Calculated properties

| Crystal | Symmetry | Theory | Mixing energy relative to HfZrCl8 and HfZrBr8 in the P2 structure [meV/atom] |
|---|---|---|---|
| Br3Cl5HfZr | P1, #1 | PBE+D3(BJ) | 2.505 |